[r2SCAN with HSE06 band edges] ZnInGaO₄ (space group No. 160), Mg incorporated on the In sublattice, Δμi = 0 for all elements, relative to the elemental phases (remark: not checked against measurements): ΔHf (EF = E_VBM + Eg/2) = -0.61 eV, stable charge state q at midgap EF = -1 e
[rev-vdW-DF2 with HSE06 band edges] diamond cubic Si, Nb substitutional, Δμi = 0 for all elements, relative to the elemental phases (remark: not checked against measurements): ΔHf (EF = E_VBM + Eg/2) = 3.25 eV, stable charge state q at midgap EF = 0.00 e
[hybrid DFT (HSE06)] monoclinic ZrO₂, interstitial Si atom, Δμi = 0 for all elements, relative to the elemental phases (remark: a lower state may be missing; not checked against measurements): ΔHf (EF = E_VBM + Eg/2) = -0.54 eV, stable charge state q at midgap EF = 4 e, ΔEf(q = +4) with the Fermi energy at the VBM = -11.07 eV, ΔEf(q = +2) with the Fermi energy at the VBM = -4.13 eV, ΔEf(q = 0) with the Fermi energy at the VBM = 5.02 eV
[hybrid DFT (HSE06)] alpha-Al₂O₃ (space group No. 167), Er incorporated on the Al sublattice, Δμi = 0 for all elements, relative to the elemental phases (remark: the guest's 4f shell is frozen; not checked against measurements): ΔHf (EF = E_VBM + Eg/2) = 1.15 eV, stable charge state q at midgap EF = 0.00 e, ΔEf(q = +1) with the Fermi energy at the VBM = 0.77 eV, ΔEf(q = 0) with the Fermi energy at the VBM = 1.15 eV
[hybrid DFT (HSE06)] alpha-GaN, interstitial Fe atom, Δμi = 0 for all elements, relative to the elemental phases (remark: a lower state may be missing; a hybrid suits this metal reservoir poorly; not checked against measurements): ΔHf (EF = E_VBM + Eg/2) = 4.23 eV, stable charge state q at midgap EF = 2 e, ΔEf(q = +3) with the Fermi energy at the VBM = 0.86 eV, ΔEf(q = +2) with the Fermi energy at the VBM = 1.02 eV, ΔEf(q = +1) with the Fermi energy at the VBM = 2.80 eV
[hybrid DFT (HSE06)] alpha-As₂Te₃ (space group No. 12), Al incorporated on the As sublattice, 4i lattice site bonded to 6 Te, mean bond length 2.88 Å, formation energies referenced to the elements in their standard phases (remark: not checked against measurements): ΔHf (EF = E_VBM + Eg/2) = -1.38 eV, stable charge state q at midgap EF = 0.00 e, ΔEf(q = 0) with the Fermi energy at the VBM = -1.38 eV
[r2SCAN with HSE06 band edges] tetragonal perovskite BaTiO₃, interstitial Na atom, Δμi = 0 for all elements, relative to the elemental phases (remark: the perfect host is probably unstable at 0 K; a lower state may be missing; not checked against measurements): ΔHf (EF = E_VBM + Eg/2) = 1.41 eV, stable charge state q at midgap EF = 1 e
[r2SCAN with HSE06 band edges] ferroelectric LiNbO₃ (space group No. 161), interstitial Cr atom, Δμi = 0 for all elements, relative to the elemental phases (remark: a lower state may be missing; the guest may have taken a host atom's site; not checked against measurements): ΔHf (EF = E_VBM + Eg/2) = -3.75 eV, stable charge state q at midgap EF = 3 e
[r2SCAN with HSE06 band edges] cubic ZnSe, B incorporated on the Zn sublattice, Δμi = 0 for all elements, relative to the elemental phases (remark: not checked against measurements): ΔHf (EF = E_VBM + Eg/2) = 2.62 eV, stable charge state q at midgap EF = 1 e
[r2SCAN+rVV10 with HSE06 band edges] As2Se3 (space group C2/m), Cr on As's site, on the 4i site with 6 Se neighbours at a mean 2.68 Å, with the pure elements as reservoirs (remark: not checked against measurements): ΔHf (EF = E_VBM + Eg/2) = -1.98 eV, stable charge state q at midgap EF = 0.00 e
[hybrid DFT (HSE06)] alpha-Si₃N₄ (space group No. 159), Ge incorporated on the Si sublattice, substitutional on Wyckoff site 6c, surrounded by 4 nitrogen atoms at a mean 1.74 Å, atoms taken from and returned to the pure elements (remark: not checked against measurements): ΔHf (EF = E_VBM + Eg/2) = 2.58 eV, stable charge state q at midgap EF = 0.00 e, ΔEf(q = 0) with the Fermi energy at the VBM = 2.58 eV, ΔEf(q = -2) with the Fermi energy at the VBM = 12.62 eV
[rev-vdW-DF2 with HSE06 band edges] beta-MoSi2 (space group P6222), interstitial Fe, with the pure elements as reservoirs (remark: an unsure finite-size correction; a lower state may be missing; not checked against measurements): ΔHf (EF = E_VBM + Eg/2) = 2.79 eV, stable charge state q at midgap EF = -2 e
[rev-vdW-DF2 with HSE06 band edges] ordered InAs₀.₂₅P₀.₇₅ (space group No. 215), C incorporated on the P sublattice, chemically ordered alloy, elemental reservoirs (Δμi = 0 for all species) (remark: not checked against measurements): ΔHf (EF = E_VBM + Eg/2) = 2.81 eV, stable charge state q at midgap EF = -1 e
[r2SCAN with HSE06 band edges] α-quartz GeO2 (space group P3121), interstitial Si, with the pure elements as reservoirs (remark: a lower state may be missing; the guest may have taken a host atom's site; not checked against measurements): ΔHf (EF = E_VBM + Eg/2) = -1.66 eV, stable charge state q at midgap EF = 2 e
[hybrid DFT (HSE06)] Cu2O (space group Pn-3m), La on Cu's site, with the pure elements as reservoirs (remark: a hybrid suits this metal reservoir poorly; not checked against measurements): ΔHf (EF = E_VBM + Eg/2) = -2.40 eV, stable charge state q at midgap EF = 2 e, ΔEf(q = +2) with the Fermi energy at the VBM = -4.43 eV, ΔEf(q = +1) with the Fermi energy at the VBM = -3.16 eV
[r2SCAN with HSE06 band edges] β-Ga₂O₃ (space group No. 12), interstitial Ti atom, Δμi = 0 for all elements, relative to the elemental phases (remark: a lower state may be missing; an unsure finite-size correction; not checked against measurements): ΔHf (EF = E_VBM + Eg/2) = -3.40 eV, stable charge state q at midgap EF = 4 e
[r2SCAN with HSE06 band edges] C-type Y₂O₃, K incorporated on the Y sublattice, at the 8a Wyckoff position, CN = 6 (O), d_avg = 2.28 Å, Δμi = 0 for all exchanged species, referenced to the pure elements (remark: not checked against measurements): ΔHf (EF = E_VBM + Eg/2) = 6.94 eV, stable charge state q at midgap EF = -2 e
[rev-vdW-DF2 with HSE06 band edges] tausonite (SrTiO₃), H incorporated on the O sublattice, Δμi = 0 for all elements, relative to the elemental phases (remark: not checked against measurements): ΔHf (EF = E_VBM + Eg/2) = 2.84 eV, stable charge state q at midgap EF = 1 e
[r2SCAN with HSE06 band edges] bixbyite Dy₂O₃, interstitial Na atom, Δμi = 0 for all elements, relative to the elemental phases (remark: a lower state may be missing; the guest's 4f shell is frozen; not checked against measurements): ΔHf (EF = E_VBM + Eg/2) = 0.47 eV, stable charge state q at midgap EF = 1 e
[r2SCAN with HSE06 band edges] cubic diamond (C), interstitial Pd atom, Δμi = 0 for all elements, relative to the elemental phases (remark: a lower state may be missing; not converged with the cell's size; not checked against measurements): ΔHf (EF = E_VBM + Eg/2) = 21.85 eV, stable charge state q at midgap EF = 0.00 e
[r2SCAN+rVV10 with HSE06 band edges] ZB InP, H incorporated on the P sublattice, Δμi = 0 for all elements, relative to the elemental phases (remark: not checked against measurements): ΔHf (EF = E_VBM + Eg/2) = 2.73 eV, stable charge state q at midgap EF = 0.00 e
[rev-vdW-DF2 with HSE06 band edges] cubic BP, Ta incorporated on the B sublattice, Δμi = 0 for all elements, relative to the elemental phases (remark: not converged with the cell's size; not checked against measurements): ΔHf (EF = E_VBM + Eg/2) = 5.97 eV, stable charge state q at midgap EF = 0.00 e
[rev-vdW-DF2 with HSE06 band edges] 4H-SiC, Pb incorporated on the Si sublattice, substitution at the 2b Wyckoff site, 4-fold coordinated by carbon, mean distance 1.89 Å, chemical potentials set to those of the pure elements (remark: not converged with the cell's size; not checked against measurements): ΔHf (EF = E_VBM + Eg/2) = 5.01 eV, stable charge state q at midgap EF = 0.00 e
[rev-vdW-DF2 with HSE06 band edges] ordered PbZr₀.₅Ti₀.₅O₃ (space group No. 160), interstitial C atom, Δμi = 0 for all elements, relative to the elemental phases (remark: a lower state may be missing; not checked against measurements): ΔHf (EF = E_VBM + Eg/2) = 2.08 eV, stable charge state q at midgap EF = 4 e
[hybrid DFT (HSE06)] 2H-WS₂ (space group No. 194), H incorporated on the S sublattice, Δμi = 0 for all elements, relative to the elemental phases (remark: not checked against measurements): ΔHf (EF = E_VBM + Eg/2) = 2.95 eV, stable charge state q at midgap EF = 0.00 e, ΔEf(q = +1) with the Fermi energy at the VBM = 2.71 eV, ΔEf(q = 0) with the Fermi energy at the VBM = 2.95 eV, ΔEf(q = -1) with the Fermi energy at the VBM = 3.91 eV
[rev-vdW-DF2 with HSE06 band edges] rutile TiO₂, interstitial H atom, Δμi = 0 for all elements, relative to the elemental phases (remark: not checked against measurements): ΔHf (EF = E_VBM + Eg/2) = -0.86 eV, stable charge state q at midgap EF = 1 e
[r2SCAN+rVV10 with HSE06 band edges] 2H-MoS₂ (space group No. 194), interstitial W atom, Δμi = 0 for all elements, relative to the elemental phases (remark: a lower state may be missing; not checked against measurements): ΔHf (EF = E_VBM + Eg/2) = 4.96 eV, stable charge state q at midgap EF = 1 e
[rev-vdW-DF2 with HSE06 band edges] 2H-WSe₂, interstitial As atom, Δμi = 0 for all elements, relative to the elemental phases (remark: a lower state may be missing; not checked against measurements): ΔHf (EF = E_VBM + Eg/2) = 3.87 eV, stable charge state q at midgap EF = -1 e
[hybrid DFT (HSE06)] bixbyite Sc₂O₃, Ga incorporated on the Sc sublattice, at the 8a Wyckoff position, CN = 6 (O), d_avg = 2.12 Å, Δμi = 0 for all exchanged species, referenced to the pure elements (remark: a lower state may be missing; a hybrid suits this metal reservoir poorly; not checked against measurements): ΔHf (EF = E_VBM + Eg/2) = 4.95 eV, stable charge state q at midgap EF = 0.00 e, ΔEf(q = 0) with the Fermi energy at the VBM = 4.95 eV, ΔEf(q = -2) with the Fermi energy at the VBM = 15.62 eV
[rev-vdW-DF2 with HSE06 band edges] 2H-MoSe₂, interstitial Al atom, Δμi = 0 for all elements, relative to the elemental phases (remark: a lower state may be missing; not checked against measurements): ΔHf (EF = E_VBM + Eg/2) = 1.49 eV, stable charge state q at midgap EF = 1 e
[hybrid DFT (HSE06)] Si2ON2 (space group Cmc21), vanadium (V, which isn't a vacancy) on Si's site, with the pure elements as reservoirs (remark: a hybrid suits this metal reservoir poorly; not checked against measurements): ΔHf (EF = E_VBM + Eg/2) = 1.40 eV, stable charge state q at midgap EF = 0.00 e, ΔEf(q = +1) with the Fermi energy at the VBM = -0.22 eV, ΔEf(q = 0) with the Fermi energy at the VBM = 1.40 eV, ΔEf(q = -1) with the Fermi energy at the VBM = 4.71 eV, ΔEf(q = -2) with the Fermi energy at the VBM = 10.99 eV
[rev-vdW-DF2 with HSE06 band edges] ferroelectric LiTaO₃ (space group No. 161), Si incorporated on the O sublattice, Δμi = 0 for all elements, relative to the elemental phases (remark: an unsure finite-size correction; not checked against measurements): ΔHf (EF = E_VBM + Eg/2) = 0.57 eV, stable charge state q at midgap EF = 6 e